DFT results

At the HSEsol level, the point defect Al(Ga) in hexagonal Hf5GaSb3 in P63/mcm (1/4 substitution) shows a density of states N(E) averaged over approximately EF ± 0.4 eV of 0.323 states/eV per atom.
According to vdW-DF2, the point defect Br(O) in corundum-type V2O3 in R-3c (1/24 substitution) has a density of states N(E) averaged over approximately EF ± 0.4 eV of 0.704 states/eV per atom, a degree of spin polarisation around EF of 80.74 %, a total spin magnetic moment of the cell of 32.82 μB and a largest on-site spin moment of 2.008 μB.
According to DFT (LDA), the point defect Ga(Al) (site 2 of 5) in monoclinic CoAl7 in P2/m (1/28 substitution) has a density of states N(E) averaged over approximately EF ± 0.4 eV of 0.463 states/eV per atom.
At the mBEEF level, tetragonal BaMg2PtAu in I4mm shows a density of states N(E) averaged over approximately EF ± 0.4 eV of 0.399 states/eV per atom.
According to HSE12, Mn2Fe2Co3Ni9 in Pmm2 has a density of states N(E) averaged over approximately EF ± 0.4 eV of 0.201 states/eV per atom, a degree of spin polarisation around EF of -1.55 % and a largest on-site spin moment of 4.103 μB.
At the MVS level, UPd2Ga in Pnma shows a density of states N(E) averaged over approximately EF ± 0.4 eV of 0.710 states/eV per atom, a degree of spin polarisation around EF of 39.04 % and a largest on-site spin moment of 2.736 μB.
According to DFT-HSE06, the point defect V(P)[0] (6-fold site) in hexagonal ScRu6P4 in P-6m2 (33 atoms per supercell) has a density of states N(E) averaged over approximately EF ± 0.4 eV of 0.349 states/eV per atom.
At the rVV10 level, HfTi4Se8Te2 in P-3m1 shows a density of states N(E) averaged over approximately EF ± 0.4 eV of 0.472 states/eV per atom.
At the DFT-r2SCAN level, monoclinic RhCo3PtAg in Cm shows a density of states N(E) averaged over approximately EF ± 0.4 eV of 0.822 states/eV per atom, a degree of spin polarisation around EF of -63.40 % and a largest on-site spin moment of 2.137 μB.
At the DFT (LDA) level, a neutral Pd-on-S antisite in PdPS in P213 (24-atom cell) shows a density of states N(E) averaged over approximately EF ± 0.4 eV of 0.447 states/eV per atom.
At the DFT-r2SCAN level, the point defect Gd(Nb) (4-fold site) in tetragonal Nb3Si2 in P4/mbm (1/18 substitution) shows a density of states N(E) averaged over approximately EF ± 0.4 eV of 0.520 states/eV per atom, a degree of spin polarisation around EF of 0.11 %, a total spin magnetic moment of the cell of 7.112 μB and a largest on-site spin moment of 7.099 μB.
At the DFT-HSE06 level, Zn substituting for Pd in CaMgPd2Si2 in P-3m1 (1 in 18) shows a density of states N(E) averaged over approximately EF ± 0.4 eV of 0.339 states/eV per atom.
At the DFT (LDA) level, a neutral C vacancy in Sc3C2Sb in P63/mmc (36-atom cell) shows a density of states N(E) averaged over approximately EF ± 0.4 eV of 0.411 states/eV per atom.
According to DFT-PBEsol, the point defect V(Ni)[0] in rhombohedral Hf2NiAl3 in R-3m (24 atoms per supercell) has a density of states N(E) averaged over approximately EF ± 0.4 eV of 0.838 states/eV per atom.
At the SG4 level, a neutral Hf vacancy in HfZrCSb in P-3m1 (32-atom cell) shows a density of states N(E) averaged over approximately EF ± 0.4 eV of 0.469 states/eV per atom.
At the r2SCAN+SOC level, tetragonal ScRh2Si in I4/mmm shows a density of states N(E) averaged over approximately EF ± 0.4 eV of 0.312 states/eV per atom.
According to r2SCAN+rVV10, Si substituting for Pd in L12 TiPd3 in Pm-3m (1 in 24) has a density of states N(E) averaged over approximately EF ± 0.4 eV of 0.997 states/eV per atom.
According to DFT (LDA), Pb substituting for Ag in Ba4Ag2Ga in R-3m (1 in 8) has a density of states N(E) averaged over approximately EF ± 0.4 eV of 0.755 states/eV per atom.
At the DFT-HSE06 level, trigonal Ta2MoSi2C5 in P3m1 shows a density of states N(E) averaged over approximately EF ± 0.4 eV of 0.324 states/eV per atom.
At the DFT-r2SCAN level, the point defect Se(B) in alpha-MoB2 in P6/mmm (with 12.5% selenium) shows a density of states N(E) averaged over approximately EF ± 0.4 eV of 0.271 states/eV per atom.
At the DFT (LDA) level, VSe in Pnma shows a density of states N(E) averaged over approximately EF ± 0.4 eV of 0.864 states/eV per atom.
According to OFR2, the point defect V(Sr)[0] in cubic Sr3AlO in Pm-3m (40 atoms per supercell) has a density of states N(E) averaged over approximately EF ± 0.4 eV of 0.725 states/eV per atom.
According to N12, the point defect Se(Pt)[0] (site 1 of 4) in trigonal TiPt4S3Se7 in P3m1 (45 atoms per supercell) (remark: doubtful: the average over energy may be far from the value at the Fermi level itself, and can even change the other way) has a density of states N(E) averaged over approximately EF ± 0.4 eV of 0.251 states/eV per atom.
At the PBEsol+U level, the point defect Ce(Sr) in infinite-layer SrCuO2 (1/8 substitution) (remark: doubtful) shows a density of states N(E) averaged over approximately EF ± 0.4 eV of 0.151 states/eV per atom.